First-principles data

HfZrMo₄N₆ [R3, no. 146], (0001)-plane biaxial strain: -0.8%
functional: DFT (PBE)
cell length a: 5.036 angstrom
unit cell dimension c: 17.40 angstrom
volumetric mass density: 9.614 g/cm³
average nearest-neighbor distance: 2.202 angstrom
shortest Mo–neighbor distance in the first coordination shell: 2.188 angstrom
longest Mo–neighbour distance in the first coordination sphere: 2.233 angstrom

NbSSe, sheet
functional: DFT (PBE)
cell length a: 3.414 angstrom
average nearest-neighbor distance: 2.526 angstrom
vertical height h between the lowest and highest atoms: 3.232 angstrom
shortest Nb–neighbor distance in the first coordination shell: 2.477 angstrom
longest Nb–neighbour distance in the first coordination sphere: 2.623 angstrom

Ag [Fm3̄m, no. 225]
functional: DFT (PBE)
cell length a: 4.148 angstrom
volumetric mass density: 10.04 g/cm³
average nearest-neighbor distance: 2.933 angstrom
shortest Ag–neighbor distance in the first coordination shell: 2.933 angstrom
longest Ag–neighbour distance in the first coordination sphere: 2.933 angstrom
measured: a = 4.078 Å (fcc, 293 K), density 10.4 g/cm³ (298 K)

CdHg5S6 [Pm]
functional: DFT (PBE)
cell length a: 7.321 angstrom
b-axis length: 4.232 angstrom
unit cell dimension c: 10.36 angstrom
volumetric mass density: 6.766 g/cm³
average nearest-neighbor distance: 2.586 angstrom
β (conventional cell): 90.05 deg

Ta₄NbC₅ [R3̄m, no. 166]
functional: DFT (PBE)
cell length a: 3.165 angstrom
unit cell dimension c: 38.76 angstrom
volumetric mass density: 12.98 g/cm³
average nearest-neighbor distance: 2.234 angstrom

NbCr3Rh2C [I-42d]
functional: DFT (PBE)
cell length a: 8.054 angstrom
unit cell dimension c: 11.49 angstrom

CdS [P3m1], +1.5% biaxial strain in the (0001) plane
functional: r2SCAN meta-GGA
cell length a: 4.224 angstrom
unit cell dimension c: 33.48 angstrom
volumetric mass density: 4.638 g/cm³
average nearest-neighbor distance: 2.556 angstrom
shortest S–neighbor distance in the first coordination shell: 2.555 angstrom
longest S–neighbour distance in the first coordination sphere: 2.565 angstrom
measured: unstrained CdS (P63mc): density 4.8 g/cm³ (Ag-activated scintillator)

wurtzite MgSe
functional: DFT (PBEsol)
cell length a: 4.220 angstrom
unit cell dimension c: 6.782 angstrom
volumetric mass density: 3.280 g/cm³
average nearest-neighbor distance: 2.569 angstrom
d_min(Mg–any atom): 2.569 angstrom
measured: a = 4.145, c = 6.723 Å (hexagonal); MgSe (rock salt, Fm-3m): density 4.21 g/cm³